{"compound": "zincblende gallium(III) antimonide", "system": "Cr replacing Ga (Cr_Ga)", "method": "HSE06 hybrid DFT", "remark": "an unsure finite-size correction; this method missed its lab check on levels", "0–0 transition energy for electron capture starting from charge state 0 [eV]": 0.60}
{"compound": "Al3YN4", "space_group": "Cm", "system": "Cr replacing Al (Cr_Al), an ordered alloy, on the 2a site with 4 N neighbours at a mean 1.95 Å", "method": "HSE06 hybrid DFT", "remark": "this method missed its lab check on levels", "0–0 transition energy for electron capture starting from charge state +1 [eV]": 2.00, "Franck–Condon shift for electron capture at charge +1 [eV]": 0.90, "mean energy of the phonons coupled to electron capture by a center of charge +1 [meV]": 80, "Huang–Rhys factor S (lower bound, electron capture, q = +1)": 11.2, "configuration-coordinate crossing-point barrier for electron capture by the +1 charge state [eV]": 0.34, "emission peak energy for radiative electron capture in charge state +1 [eV]": 1.10}
{"compound": "ferroelectric LiTaO3", "space_group": "R3c", "system": "Zr on Ta's site", "method": "r2SCAN with HSE06 band edges + a polaron self-interaction correction", "remark": "this method missed its lab check on levels", "0–0 transition energy for electron capture starting from charge state 0 [eV]": 4.40, "Franck–Condon shift for electron capture at charge 0 [eV]": 1.40, "mean energy of the phonons coupled to electron capture by a center of charge 0 [meV]": 56, "Huang–Rhys factor S (lower bound, electron capture, q = 0)": 24.7, "configuration-coordinate crossing-point barrier for electron capture by the 0 charge state [eV]": 1.62, "PL band width W(300 K) for electron capture by the 0 state [eV]": 0.74}
{"compound": "C", "space_group": "Fd-3m", "system": "Ni on C's site", "method": "DD-RSH-CAM", "remark": "this method missed its lab check on levels", "0–0 transition energy for electron capture starting from charge state 0 [eV]": 3.35, "Franck–Condon shift for electron capture at charge 0 [eV]": 0.17, "mean energy of the phonons coupled to electron capture by a center of charge 0 [meV]": 113, "Huang–Rhys factor S (lower bound, electron capture, q = 0)": 1.5, "configuration-coordinate crossing-point barrier for electron capture by the 0 charge state [eV]": 14.89, "emission peak energy for radiative electron capture in charge state 0 [eV]": 3.18}
{"compound": "β-Si3N4", "space_group": "P63/m", "system": "C on N's site, on the 2c site with 3 Si neighbours at a mean 1.73 Å", "method": "r2SCAN with HSE06 band edges", "remark": "this method missed its lab check on levels", "0–0 transition energy for electron capture starting from charge state 0 [eV]": 3.12, "Franck–Condon shift for electron capture at charge 0 [eV]": 0.81, "mean energy of the phonons coupled to electron capture by a center of charge 0 [meV]": 92, "Huang–Rhys factor S (lower bound, electron capture, q = 0)": 8.8, "configuration-coordinate crossing-point barrier for electron capture by the 0 charge state [eV]": 1.65, "PL band width W(300 K) for electron capture by the 0 state [eV]": 0.66}
{"compound": "magnesium aluminium oxide spinel", "space_group": "Fd-3m", "system": "Cr replacing Mg (Cr_Mg)", "method": "HSE06 hybrid DFT", "remark": "this method missed its lab check on levels", "zero-phonon line (ZPL) for hole capture at q = 0 [eV]": 3.71, "reorganization energy for hole capture by the q = 0 defect [eV]": 1.32, "mean phonon energy ħω for hole capture at q = 0 [meV]": 85, "lower bound to the Huang-Rhys S factor for hole capture at a centre in charge state 0": 15.5, "classical NMP hole-capture barrier (initial charge state 0) [eV]": 1.09, "PL peak position for radiative hole capture by the 0 charge state [eV]": 2.39}
{"compound": "ceria (ceric oxide)", "system": "Zn at an interstitial site (Zn_i)", "method": "r2SCAN with HSE06 band edges + a polaron self-interaction correction", "remark": "a lower state may be missing", "zero-phonon line (ZPL) for hole capture at q = +1 [eV]": 3.21, "reorganization energy for hole capture by the q = +1 defect [eV]": 0.44, "mean phonon energy ħω for hole capture at q = +1 [meV]": 64, "lower bound to the Huang-Rhys S factor for hole capture at a centre in charge state +1": 6.9, "classical NMP hole-capture barrier (initial charge state +1) [eV]": 4.36, "PL band width W(300 K) for hole capture by the +1 state [eV]": 0.43}
{"compound": "2H-tungsten(IV) selenide", "system": "Ir replacing W (Ir_W)", "method": "DD-RSH-CAM", "0–0 transition energy for electron capture starting from charge state +1 [eV]": 0.88, "Franck–Condon shift for electron capture at charge +1 [eV]": 0.08, "mean energy of the phonons coupled to electron capture by a center of charge +1 [meV]": 19, "Huang–Rhys factor S (lower bound, electron capture, q = +1)": 4.4, "configuration-coordinate crossing-point barrier for electron capture by the +1 charge state [eV]": 1.88, "emission peak energy for radiative electron capture in charge state +1 [eV]": 0.80}
{"compound": "magnesium monoxide", "space_group": "Fm-3m", "system": "C replacing Mg (C_Mg)", "method": "HSE06 hybrid DFT", "0–0 transition energy for electron capture starting from charge state +2 [eV]": 3.39, "Franck–Condon shift for electron capture at charge +2 [eV]": 2.19, "mean energy of the phonons coupled to electron capture by a center of charge +2 [meV]": 90, "Huang–Rhys factor S (lower bound, electron capture, q = +2)": 24.3, "configuration-coordinate crossing-point barrier for electron capture by the +2 charge state [eV]": 0.16, "emission peak energy for radiative electron capture in charge state +2 [eV]": 1.19}
{"compound": "2H-WS2", "space_group": "P63/mmc", "system": "C on S's site", "method": "HSE06 hybrid DFT", "0–0 transition energy for electron capture starting from charge state 0 [eV]": 0.98, "Franck–Condon shift for electron capture at charge 0 [eV]": 0.07, "emission peak energy for radiative electron capture in charge state 0 [eV]": 0.91, "PL band width W(300 K) for electron capture by the 0 state [eV]": 0.14}
{"compound": "trigonal Te", "space_group": "P3121", "system": "interstitial Ru", "method": "DD-RSH-CAM", "remark": "an unsure finite-size correction; a lower state may be missing; a charge may not be stable; this method missed its lab check on levels", "0–0 transition energy for electron capture starting from charge state +1 [eV]": 0.26, "Franck–Condon shift for electron capture at charge +1 [eV]": 0.08, "emission peak energy for radiative electron capture in charge state +1 [eV]": 0.18, "PL band width W(300 K) for electron capture by the +1 state [eV]": 0.15}
{"compound": "4H-SiC", "space_group": "P63mc", "system": "Ga on C's site, on the 2b site with 4 Si neighbours at a mean 1.88 Å", "method": "HSE06 hybrid DFT", "remark": "not checked against measurements", "zero-phonon line (ZPL) for hole capture at q = -1 [eV]": 1.65, "reorganization energy for hole capture by the q = -1 defect [eV]": 0.35, "mean phonon energy ħω for hole capture at q = -1 [meV]": 83, "lower bound to the Huang-Rhys S factor for hole capture at a centre in charge state -1": 4.2, "classical NMP hole-capture barrier (initial charge state -1) [eV]": 1.20, "PL peak position for radiative hole capture by the -1 charge state [eV]": 1.30}